| Crystal | Symmetry | System | Functional | Remark | ¹⁴N A-tensor eigenvalue of smallest magnitude [MHz] | Intermediate-magnitude principal value of the ¹⁴N hyperfine tensor [MHz] | A(¹⁴N) principal value (largest in magnitude) [MHz] | Core-polarization contribution to the ¹⁴N isotropic hyperfine coupling constant [MHz] |
|---|---|---|---|---|---|---|---|---|
| h-boron nitride | P6$_{3}$/mmc | N$_\text{B}$–N$_\text{B}$ center, at the measured lattice, charge -1, spin 1/2, about C1 symmetry, nucleus: N with 2 B at 1.42 to 1.44 Å and 1 N at 1.46 Å, 4.13 Å from the atom with the most spin | HSE | a lower, rearranged state exists | 7.88 | 7.96 | 10.2 | -0.56 |
| wurtzite GaN | P63mc | Cd on Ga's site next to Ge on Ga's site, charge +1, spin 1/2, about C1 symmetry, nucleus: N with 3 Ga at 1.90 to 1.93 Å and 1 Cd at 2.13 Å, 3.54 Å from the atom with the most spin | HSE | - | -1.43 | -1.46 | 9.95 | -3.82 |
| aluminium nitride | - | Si$_\text{Al}$–Ti$_\text{Al}$ center, charge +1, spin 1/2, about C1 symmetry, nucleus: N with 3 Al at 1.87 to 1.88 Å and 1 Ti at 2.06 Å, 2.06 Å from the atom with the most spin | HSE | - | -0.45 | -4.01 | -4.44 | -0.35 |
| zircon (ZrSiO$_{4}$) | - | N$_\text{O}$–N$_\text{O}$ center, charge +1, spin 1/2, about C1 symmetry, nucleus: N with 1 N at 1.36 Å, 1 Si at 1.78 Å and 1 Zr at 2.16 Å, part of the defect and with the most spin | HSE | a lower, rearranged state exists | -1.88 | -2.98 | 89.3 | -30.3 |
| sinoite (disilicon dinitride oxide) | - | Mn$_\text{Si}$, charge +1, spin 1, about C1 symmetry, nucleus: N with 1 Mn at 1.76 Å and 2 Si at 1.76 Å, 1.76 Å from the atom with the most spin, the lower in isotropic coupling's size of 2 such | HSE | - | 1.10 | -3.46 | -8.48 | -0.57 |